DFT results

YAuOSe (Cmme, #67) was studied in r²SCAN, where its distance to the next valence band equals 0.88 eV.
Within r²SCAN+rVV10, C₁₀H₁₀AgN₃O₅ (No. 2) is found to have a distance to the next valence band of 0.01 eV.
Within r²SCAN+rVV10, Tl2Sc2TeS6 (C2/m) is found to have a distance to the next valence band of 0.21 eV.
Within r²SCAN+rVV10, CoSeCl (P3m1) is found to have a distance to the next valence band of 0.25 eV.
Within r²SCAN+rVV10, AuSbS$_{2}$ (R$\bar{3}$m, #166) is found to have a distance to the next valence band of 1.51 eV.
Within r²SCAN+rVV10, ordered RbI$_{0.5}$Br$_{1.5}$ (P4$_{2}$/nmc, #137) is found to have a distance to the next valence band of 0.00 eV.
Within r²SCAN+rVV10, Ag2PtI6 (P-31m) is found to have a distance to the next valence band of 0.00 eV.
Within r²SCAN+rVV10, Ag$_{2}$SnTe$_{2}$ (C2/c, #15) is found to have a distance to the next valence band of 0.24 eV.
BiScO$_{3}$ (R$\bar{3}$, #148) was studied in r²SCAN, where its distance to the next valence band equals 0.17 eV.
Within r²SCAN, Er$_{2}$O$_{2}$S (P$\bar{3}$m1, #164) is found to have a distance to the next valence band of 0.00 eV.
Within r²SCAN+rVV10, K3LiCe2S6 (C2/m) is found to have a distance to the next valence band of 0.00 eV.
Within r²SCAN, ScInO$_{3}$ (P6$_{3}$/mmc, #194) is found to have a distance to the next valence band of 0.03 eV.
Within r²SCAN, Na$_{3}$PrTm$_{2}$S$_{6}$ (C2/m, #12) is found to have a distance to the next valence band of 0.00 eV.
Within r²SCAN+rVV10, CsLi$_{2}$I$_{3}$ (P$\bar{4}$m2, #115) is found to have a distance to the next valence band of 0.00 eV.
Li$_{4}$ScSbO$_{6}$ (C2, #5) was studied in r²SCAN, where its distance to the next valence band equals 0.16 eV.
ZrHI$_{3}$ (Ima2, #46) was studied in r²SCAN+rVV10, where its distance to the next valence band equals 0.25 eV.